Simulation summary

crystal; symmetry; system; functional; remark; result
cubic SiC; F4̄3m, #216; compressive loading in the [100] direction, uniaxial stress state; DFT-r2SCAN; -; "strain energy at 12% compressive strain 145.5 meV/atom; strain energy at 14% compressive strain 194.0 meV/atom; strain energy at 16% compressive strain 248.5 meV/atom; strain energy at 18% compressive strain 308.8 meV/atom; strain energy at 20% compressive strain 375.1 meV/atom; strain energy at 22% compressive strain 447.6 meV/atom"
interstitial B at the Σ5 (210)[001] symmetric tilt grain boundary in CsCl-type NiAl; -; 88-site bicrystal (narrowest width 5.7 Å, GBs 14 Å apart) with one B per 0.37 nm² of GB, stretched normal to the GB plane at 0 K with the lateral cell vectors frozen; DFT-r2SCAN; -; "average transverse stress at the maximum normal stress, tensile positive 10.7 GPa; shear traction on the boundary plane at the peak normal stress 0.0 GPa"
non-crystalline In-Zn oxide of metal composition In:Zn = 1:5; -; "In atom (bonded to 5 O; 3.37 Å from the defect) at an O vacancy (charge 0; the missing O was bonded to 1 In and 3 Zn; nearest metals Zn at 1.7 Å, Zn at 1.7 Å, Zn at 1.7 Å, In at 2.5 Å and In at 3.4 Å)"; DFT-r2SCAN; "not checked against measurements; a learned potential made the glass; with the core hole its sign may differ"; "initial-state In 1s core-level shift (CLS) from the mean In binding energy in the defect-free film 0.06 eV; initial-state ΔBE(In 1s) vs. the same atom without the defect -0.02 eV"
In-Ga-Zn oxide (amorphous, 1:1:2 metal atomic ratio); -; "O atom (bonded to 1 In, 1 Ga and 2 Zn; 2.76 Å from the defect) at an O vacancy with one H 2.4 Å away (charge -1; as H on metal; the missing O was bonded to 1 In, 1 Ga and 2 Zn; the metals nearest to the vacant site are Zn at 1.5 Å, Zn at 1.6 Å, In at 2.0 Å, Ga at 3.0 Å and Ga at 3.6 Å)"; LAK on r²SCAN geometries; "such values missed their lab check; a learned potential made the glass; it may ionize in a larger cell; metals trap two of the electrons, and in HSE06 such forms are almost never as stable as charge +1; includes a lasting rearrangement of the glass"; ¹⁷O NMR quadrupolar coupling parameter C_Q 3.04 MHz
V_O in a-Ga-Sn-O (Ga:Sn = 1:1); -; site-averaged, Fermi level at the conduction band minimum (n-type limit), ½O₂ reference; DD-PBE0; "a learned potential made the glass; not checked against measurements"; formation energy at charge +2 3.92 eV
alpha-SnO; P4/nmm, #129; sodium substituting for tin, charge state -1; DFT-r2SCAN; such values missed their lab check; O 1s ΔBE (initial state, defective minus perfect crystal, 4-atom average at 2.3 Å from the defect center) -0.67 eV
clean GaAs(110), strained by +3.0% in its plane; -; "reaction AsH3(g) → AsH2* + H* (dissociative adsorption; AsH2 goes to the Ga atom and H to the As atom) at two bonded surface atoms (bare Ga and bare As), 1.44 nm² cell"; r²SCAN+rVV10; -; "new As-Ga bond length in the product 2.43 angstrom; new H-As bond length in the product 1.51 angstrom"
bare bixbyite In2O3(111); -; etch step SOCl2(g) → Cl (on 2 In) + SOCl (on 1 In and 1 O), with the surface's In-O parted (SOCl2 breaking its S-Cl bond), 1.78 nm² cell; r²SCAN+rVV10; so low a frequency is only rough; lower limit of the transition-state imaginary vibrational frequency 97 cm⁻¹